formula	case	theory	remark	adsorption energy (negative if bound) [eV]
acetylacetone (enol) adsorbed on α-cristobalite SiO2(101) with 4.9 Si-CH3 per nm²	intact molecule, surface coverage 0.61 nm^-2	ωB97M-V//r2SCAN+rVV10	not checked against measurements; at best metastable, as a reacted form is lower in r2SCAN+rVV10	-0.47